{"compound": "amorphous Sn19.8Ga12.6In3.6O64", "method": "r2SCAN+rVV10", "remark": "a learned potential made the glass", "dens. [g cm⁻³]": 6.259, "E-modulus [GPa]": 126.917, "mean cationic coordination number ⟨CN⟩": 5.505, "average distance between bonded atoms [angstrom]": 2.029, "formation energy E_f [eV atom⁻¹]": -1.829}
{"compound": "NiCaWP glass (atomic ratio Ni:Ca:W:P = 67:16:5:12)", "method": "DFT (r2SCAN)", "remark": "a learned potential made the glass; not converged", "thermopower S at room temperature [uV/K]": 0.1}